DFT results

DFT-r2SCAN gives As substituting for Cu in chalcostibite CuSbS2 (space group Pnma) (1 in 8) a calculated gap between filled and empty levels of 0.000 eV.
AM05 predicts that a neutral native Cr interstitial (Crᵢ) in cubic AuInCr₄S₈ (space group F4̄3m, cubic) (periodic cell with 28 atoms) has a calculated gap between filled and empty levels of 0.000 eV.
DFT-HSE06 gives a neutral In-on-P antisite defect (InP) in monoclinic In₅P₂AsSb₂ (space group Cm, monoclinic) (periodic cell with 30 atoms) a calculated gap between filled and empty levels of 0.000 eV.
HSE12 predicts that V substituting for S in monazite-type CaSO4 (space group P21/c) (1 in 4) has a calculated gap between filled and empty levels of 3.052 eV, a net spin moment of the cell of 1 μB and a largest spin moment on one atom of 0.714 μB.